Calculated properties

At the ωB97M-V/SMD//B3LYP-D4 level, the fifth transition state in the aqueous cleavage of the Ge-O bond of Ge(OH)3-OSiH3 (a cluster model of SiGe's oxide) by oxalic acid (3 further explicit waters, etchant at 1 mol/L, associative path; at this point: H transfer) shows a WBI(Ge–O_leaving) of 0.47, an IAO atomic charge at the Ge centre of 1.70 e and a net atomic charge of the leaving O from IAO population analysis of -0.88 e. According to HSE06//r2SCAN+rVV10, initially bare rutile GeO2(110), after replacing 5.6 O per nm² by 2 Cl each (1.07 nm² cell) (remark: a rebuilt layer, which a real surface needn't reach; sensitive to the slab's thickness) has a change in the vacuum level from the unmodified surface, with potentials aligned deep in the slab of -0.71 eV. According to PBEsol on HSE06 geometries, Hf-site Y complexed with H in an interstitial position in ferroelectric orthorhombic hafnium oxide (charge +1, spin 1/2, about C1 symmetry, nucleus: Hf with 7 O at 2.05 to 2.22 Å, 2.15 Å from the atom with the most spin) (remark: the electron may be partly the host's own; the isotropic part lacks core polarization) has an isotropic component of the ¹⁷⁷Hf hyperfine tensor of -15.7 MHz and a ¹⁷⁷Hf anisotropic hyperfine parameter b (A∥ = a + 2b) of 0.41 MHz. According to PBE0-D3(BJ) on r2SCAN+rVV10 geometries, one Ar atom in Na2Si2O5 (amorphous) (at one cell's bottleneck, in a ring of 4 Na, 3 Si and 7 O atoms, centred 0.98 Å from the nearest atom of the undisturbed glass, closest contact Ar to O 2.71 Å) (remark: not checked against measurements; a learned potential made the glass; bonds of the glass change) has an activation energy for permeation, from the gas phase to the top of the easiest path through the glass of 1.67 eV and a diffusion barrier (highest point on the lowest-barrier path through the glass, relative to the lowest-energy site) of 1.58 eV. According to collision-limit rate theory on PBE0-D3(BJ)//ωB97X-D3(BJ), the homogeneous gas-phase protolytic reaction between SnCl2 and H2O2 producing Sn(OOH)Cl and HCl (remark: the same calculation in ωB97M-V missed its lab check on rates; no saddle was found, and the real rate may be far lower; a second search found a slower path, over a saddle) has a decadic logarithm of an upper limit on the reaction rate constant in cm³ per molecule per second at 100 °C in the high-pressure limit of -18.1, a decadic logarithm of an upper limit on the reaction rate constant in cm³ per molecule per second at 200 °C in the high-pressure limit of -16.4, a decadic logarithm of an upper limit on the reaction rate constant in cm³ per molecule per second at 300 °C in the high-pressure limit of -15.3 and a decadic logarithm of an upper limit on the reaction rate constant in cm³ per molecule per second at 400 °C in the high-pressure limit of -14.4. At the rev-vdW-DF2 level, one titanium atom incorporated on the tantalum sublattice of TaSi2 at 1.2 Å below the silicon-terminated (10-12) face shows a minimum Ti–Ta interatomic distance of 3.22 angstrom. According to ωB97M-V/SMD//B3LYP-D4, the aqueous cleavage of the B-O bond of [B(OH)F2-OSiH3]⁻ (a cluster model of borosilicate glass) by HF with H3O⁺ (3 further explicit waters, etchant at 1 mol/L, its parts already together, dissociative path) (remark: this method missed its lab check; the change with temperature is unreliable) has a base-10 logarithm of the per-bond Eyring rate in s⁻¹ at 80 °C and a pre-associated etchant concentration of 1 mol L⁻¹ of 5.4. At the r2SCAN meta-GGA level, an O atom (bonded to 1 Ga and 3 Zn; 2.47 Å from the defect) at interstitial H (charge -1; as H on metal; nearest metals Zn at 1.7 Å, Ga at 1.9 Å, Zn at 2.4 Å, Ga at 2.5 Å and In at 3.4 Å) in amorphous In-Ga-Zn oxide (In:Ga:Zn = 1:2:1) (remark: such values missed their lab check; a learned potential made the glass; usually not the lowest form at this charge; the sign means little, as η is near 1) shows a ¹⁷O NMR quadrupolar coupling parameter C_Q of -1.86 MHz and an asymmetry parameter of the nuclear quadrupole interaction of 0.92. According to LAK with a full core hole on r2SCAN geometries, an O atom (neighbours Zn at 1.96 Å (which has 4 O), In at 2.09 Å (4 O), In at 2.14 Å (6 O), Zn at 2.22 Å (5 O)) in amorphous ternary oxide containing indium and zinc in a mole ratio of 1 to 1 (defect-free, quenched sample 5, 1 eV broadening, energy scale calibrated to ZnO's measured peak) (remark: not checked against measurements; a learned potential made the glass) has an O K-edge absorption cross section at the 1st of 2 peaks of 0.90 Mb and an O K-edge XAS peak cross-section (peak 2 of 2) of 0.35 Mb. According to r2SCAN+rVV10, a surface W atom (bonded to 2 O and 10 W, and to In of the adsorbate; 1.2 Å below the adsorbate-free surface's top heavy atom) beside the adsorbed product of the step InMe3 → InMe2* + Me* on W(110)-(2×1)-O (θ = 1/2, 3-fold hollow sites) (coverage 0.88 per nm²) (remark: the product may have lower forms) has a minimum bond distance r_min(W–O) of 2.05 angstrom, a maximum W–O bond length of 2.09 angstrom, a W-W bond length (min) of 2.64 angstrom, a max. W-W bond distance of 3.20 angstrom and a W(surface)-In(adsorbate) bond distance of 3.15 angstrom. At the HSE06//r2SCAN+rVV10 level, hexagonal 4H-SiC(11-20), initially bare, with Cl adsorbed at 11.2 per nm² (1.07 nm² cell) (remark: a rebuilt layer, which a real surface needn't reach; r2SCAN+rVV10 missed its lab check on level shifts) shows a change in the vacuum level from the unmodified surface, with potentials aligned deep in the slab of 0.13 eV. At the harmonic transition-state theory on rev-vdW-DF2 level, surface decomposition of CH3CHCH2N(CH3)CH3* to CH3N(CH3)CH2CHCH2* + H* on the Al termination of Ni2Al3(10-11) (remark: this method missed its lab check on barriers; the barrier may be too low, as DFT didn't follow the whole path) shows a log10 of the rate constant of the forward reaction in s⁻¹ at 200 °C of -1.8, a log10 of the rate constant of the forward reaction in s⁻¹ at 300 °C of 0.8, a log10 of the rate constant of the forward reaction in s⁻¹ at 400 °C of 2.6 and a log10 of the backward rate constant in site⁻¹ s⁻¹ at 300 °C and unit coverages of -1.4. At the binary-encounter-Bethe (BEB) theory on Hartree-Fock orbitals with an ωB97M-V threshold level, gaseous GaH(PH3) (name: hydrido(phosphine)gallium) (remark: this method missed its lab check) shows a maximum total ionisation cross section by electron impact of 9.13 Å². According to rev-vdW-DF2, the band of the C-C stretch of CH3 bonded to C (mixed with the N-C stretch of CH3 bonded to N; N-C stretch of CH2 bonded to C and N; the higher in wavenumber of 2 such; one mode per cell) at the reacting site after the step O-H* + (O)2Hf(NEtMe)2* → (O)3Hf(NEtMe)* + HNEtMe (earlier: Hf(NEtMe)4 binds at O-H and loses NEtMe as HNEtMe, then the grafted group loses NEtMe as HNEtMe to another O-H) on amorphous SiO2 with 4.1 OH per nm² (1.5 nm² cell) (remark: not checked against measurements; one small patch, and a learned potential made the glass; the product may have lower forms) has an absolute IR intensity A per cell (E-field perpendicular to the surface) of 54 km/mol. According to r2SCAN+rVV10, tetragonal (P42/nmc) HfO2 with Y on 3.12% of the cation sites and F on 1.56% of the anion sites (stress-free, one quasi-random Hf31YO63F cell) has a mean Z* of Y of 3.99 e, a mean Z* of Hf of 5.26 e, a mean Z* of O of -2.62 e and a mean Z* of F of -1.61 e. At the r2SCAN+rVV10 level, vacancy-compensated Ca-doped Hf0.75Zr0.25O2 in the antipolar Pbca structure, 3.12% Ca on cation sites, 1.56% V_O on O sites (stress-free, one quasi-random Hf23Zr8CaO63 cell) (remark: not checked against measurements) shows a shortest edge length of the pseudo-cubic unit cell of 5.006 angstrom, a middle pseudocubic lattice parameter of 5.079 angstrom and a largest of the three pseudocubic cell lengths of 5.236 angstrom.